{"compound": "K3ErSc2Te6", "space_group": "C2/m", "method": "r²SCAN+rVV10 shifted to the HSE06 gap", "refractive index n (λ → ∞)": 2.57, "electronic part of the relative permittivity (ε_el)": 6.58, "refractive index at a wavelength of 589 nm": 2.95, "birefringence in the long-wavelength limit": 0.222, "birefringence at 589 nm": 0.463, "absorption threshold for vertical transitions at α = 1 μm⁻¹ [eV]": 2.42}
{"compound": "rhombohedral LiSe2Tb", "space_group": "#166", "method": "r²SCAN shifted to the HSE06 gap", "refractive index n (λ → ∞)": 2.46, "electronic part of the relative permittivity (ε_el)": 6.07, "refractive index at a wavelength of 589 nm": 2.63, "birefringence in the long-wavelength limit": 0.107, "birefringence at 589 nm": 0.144, "absorption threshold for vertical transitions at α = 1 μm⁻¹ [eV]": 3.52}
{"compound": "tetragonal Fr4O5Te", "space_group": "#79", "method": "r²SCAN+rVV10 shifted to the HSE06 gap", "refractive index n (λ → ∞)": 1.84, "electronic part of the relative permittivity (ε_el)": 3.39, "refractive index at a wavelength of 589 nm": 1.88, "birefringence in the long-wavelength limit": 0.059, "birefringence at 589 nm": 0.071, "Abbe number (ν_d)": 31}
{"compound": "hexagonal F6Ga3O6RbSe2", "space_group": "#186", "method": "r²SCAN shifted to the HSE06 gap", "refractive index n (λ → ∞)": 1.62, "electronic part of the relative permittivity (ε_el)": 2.62, "refractive index at a wavelength of 589 nm": 1.64, "birefringence in the long-wavelength limit": 0.072, "birefringence at 589 nm": 0.077, "Abbe number (ν_d)": 53}
{"compound": "rhombohedral Cl6LiNa2U", "space_group": "#146", "method": "r²SCAN+U shifted to the HSE06 gap", "refractive index n (λ → ∞)": 1.70, "electronic part of the relative permittivity (ε_el)": 2.88, "refractive index at a wavelength of 589 nm": 1.73, "birefringence in the long-wavelength limit": 0.004, "birefringence at 589 nm": 0.004, "Abbe number (ν_d)": 24}
{"compound": "orthorhombic FeO4SnZn", "space_group": "#74", "method": "r²SCAN+U shifted to the HSE06 gap", "refractive index n (λ → ∞)": 2.01, "electronic part of the relative permittivity (ε_el)": 4.05, "refractive index at a wavelength of 589 nm": 2.07, "birefringence in the long-wavelength limit": 0.028, "birefringence at 589 nm": 0.034, "absorption threshold for vertical transitions at α = 1 μm⁻¹ [eV]": 2.76}
{"compound": "orthorhombic BiO9RhSe3", "space_group": "#19", "method": "r²SCAN shifted to the HSE06 gap + SOC", "refractive index n (λ → ∞)": 2.07, "electronic part of the relative permittivity (ε_el)": 4.30, "refractive index at a wavelength of 589 nm": 2.14, "birefringence in the long-wavelength limit": 0.046, "birefringence at 589 nm": 0.051, "Abbe number (ν_d)": 21}
{"compound": "monoclinic InSb3Se6", "space_group": "#11", "method": "r²SCAN+rVV10 shifted to the HSE06 gap", "refractive index n (λ → ∞)": 3.59, "electronic part of the relative permittivity (ε_el)": 12.9, "refractive index at a wavelength of 589 nm": 4.30, "birefringence in the long-wavelength limit": 0.449, "birefringence at 589 nm": 0.806, "absorption threshold for vertical transitions at α = 1 μm⁻¹ [eV]": 0.68}
{"compound": "monoclinic ClS2SbSn", "space_group": "#11", "method": "r²SCAN+rVV10 shifted to the HSE06 gap", "refractive index n (λ → ∞)": 3.02, "electronic part of the relative permittivity (ε_el)": 9.14, "refractive index at a wavelength of 589 nm": 3.90, "birefringence in the long-wavelength limit": 1.187, "birefringence at 589 nm": 2.599, "absorption threshold for vertical transitions at α = 1 μm⁻¹ [eV]": 1.72}
{"compound": "trigonal MoS3SeW", "space_group": "#156", "method": "r²SCAN+rVV10 shifted to the HSE06 gap", "refractive index n (λ → ∞)": 3.46, "electronic part of the relative permittivity (ε_el)": 12.0, "refractive index at a wavelength of 589 nm": 4.30, "birefringence in the long-wavelength limit": 0.759, "birefringence at 589 nm": 1.551, "absorption threshold for vertical transitions at α = 1 μm⁻¹ [eV]": 1.92}
{"compound": "Na2MgHfTe4", "space_group": "P2/m", "method": "r²SCAN+rVV10 shifted to the HSE06 gap", "refractive index n (λ → ∞)": 2.95, "electronic part of the relative permittivity (ε_el)": 8.70, "refractive index at a wavelength of 589 nm": 3.69, "birefringence in the long-wavelength limit": 0.522, "birefringence at 589 nm": 1.000, "absorption threshold for vertical transitions at α = 1 μm⁻¹ [eV]": 0.92}
{"compound": "half-Heusler NiSbSc", "method": "r²SCAN shifted to the HSE06 gap", "refractive index n (λ → ∞)": 3.97, "electronic part of the relative permittivity (ε_el)": 15.8, "refractive index at a wavelength of 589 nm": 4.78, "absorption threshold for vertical transitions at α = 1 μm⁻¹ [eV]": 1.55, "calculated absorption onset relative to the band gap [eV]": 1.16, "absorption threshold for vertical transitions at α = 10 μm⁻¹ [eV]": 1.58}
{"compound": "triclinic CuGd2O14S2Te2", "space_group": "#2", "method": "r²SCAN shifted to the HSE06 gap", "refractive index n (λ → ∞)": 1.78, "electronic part of the relative permittivity (ε_el)": 3.18, "refractive index at a wavelength of 589 nm": 1.80, "birefringence in the long-wavelength limit": 0.083, "birefringence at 589 nm": 0.091, "Abbe number (ν_d)": 55}
{"compound": "rhombohedral KLi6O6Sb", "space_group": "#166", "method": "r²SCAN shifted to the HSE06 gap", "refractive index n (λ → ∞)": 1.71, "electronic part of the relative permittivity (ε_el)": 2.91, "refractive index at a wavelength of 589 nm": 1.73, "birefringence in the long-wavelength limit": 0.025, "birefringence at 589 nm": 0.026, "Abbe number (ν_d)": 50}
{"compound": "orthorhombic BrHg2P", "space_group": "#51", "method": "r²SCAN+rVV10 shifted to the HSE06 gap", "refractive index n (λ → ∞)": 2.64, "electronic part of the relative permittivity (ε_el)": 6.97, "refractive index at a wavelength of 589 nm": 3.10, "birefringence in the long-wavelength limit": 0.451, "birefringence at 589 nm": 1.076, "absorption threshold for vertical transitions at α = 1 μm⁻¹ [eV]": 2.12}
{"compound": "triclinic HfMg2O6V", "space_group": "#1", "method": "r²SCAN+U shifted to the HSE06 gap", "refractive index n (λ → ∞)": 2.03, "electronic part of the relative permittivity (ε_el)": 4.12, "refractive index at a wavelength of 589 nm": 2.09, "birefringence in the long-wavelength limit": 0.078, "birefringence at 589 nm": 0.081, "Abbe number (ν_d)": 20}
{"compound": "monoclinic AgCl5HoK", "space_group": "#15", "method": "r²SCAN+rVV10 shifted to the HSE06 gap", "refractive index n (λ → ∞)": 1.73, "electronic part of the relative permittivity (ε_el)": 2.98, "refractive index at a wavelength of 589 nm": 1.75, "birefringence in the long-wavelength limit": 0.031, "birefringence at 589 nm": 0.035, "Abbe number (ν_d)": 37}
{"compound": "monoclinic Ti2O(AsO4)2·H2O", "space_group": "#5", "method": "r²SCAN shifted to the HSE06 gap", "refractive index n (λ → ∞)": 1.92, "electronic part of the relative permittivity (ε_el)": 3.67, "refractive index at a wavelength of 589 nm": 1.96, "birefringence in the long-wavelength limit": 0.039, "birefringence at 589 nm": 0.046, "Abbe number (ν_d)": 27}
{"compound": "monoclinic BaBiLaO6Sr", "space_group": "#7", "method": "r²SCAN shifted to the HSE06 gap", "refractive index n (λ → ∞)": 2.00, "electronic part of the relative permittivity (ε_el)": 4.01, "refractive index at a wavelength of 589 nm": 2.06, "birefringence in the long-wavelength limit": 0.038, "birefringence at 589 nm": 0.042, "Abbe number (ν_d)": 25}
{"compound": "monoclinic Br6In3Y", "space_group": "#14", "method": "r²SCAN+rVV10 shifted to the HSE06 gap", "refractive index n (λ → ∞)": 2.17, "electronic part of the relative permittivity (ε_el)": 4.70, "refractive index at a wavelength of 589 nm": 2.29, "birefringence in the long-wavelength limit": 0.048, "birefringence at 589 nm": 0.055, "Abbe number (ν_d)": 12}
{"compound": "triclinic In2STe3Zn", "space_group": "#1", "method": "r²SCAN+rVV10 shifted to the HSE06 gap", "refractive index n (λ → ∞)": 2.83, "electronic part of the relative permittivity (ε_el)": 7.99, "refractive index at a wavelength of 589 nm": 3.33, "birefringence in the long-wavelength limit": 0.138, "birefringence at 589 nm": 0.261, "absorption threshold for vertical transitions at α = 1 μm⁻¹ [eV]": 1.77}
{"compound": "monoclinic GaSb3Sr3", "space_group": "#14", "method": "r²SCAN+rVV10 shifted to the HSE06 gap", "refractive index n (λ → ∞)": 3.21, "electronic part of the relative permittivity (ε_el)": 10.3, "refractive index at a wavelength of 589 nm": 4.07, "birefringence in the long-wavelength limit": 0.038, "birefringence at 589 nm": 0.158, "absorption threshold for vertical transitions at α = 1 μm⁻¹ [eV]": 1.28}
{"compound": "Ag3Co(CN)6", "space_group": "P-31m", "method": "r²SCAN shifted to the HSE06 gap", "refractive index n (λ → ∞)": 1.79, "electronic part of the relative permittivity (ε_el)": 3.22, "refractive index at a wavelength of 589 nm": 1.83, "birefringence in the long-wavelength limit": 0.103, "birefringence at 589 nm": 0.107, "Abbe number (ν_d)": 30}
{"compound": "monoclinic BeCl4KTl", "space_group": "#11", "method": "r²SCAN shifted to the HSE06 gap + SOC", "refractive index n (λ → ∞)": 1.80, "electronic part of the relative permittivity (ε_el)": 3.24, "refractive index at a wavelength of 589 nm": 1.84, "birefringence in the long-wavelength limit": 0.025, "birefringence at 589 nm": 0.028, "Abbe number (ν_d)": 31}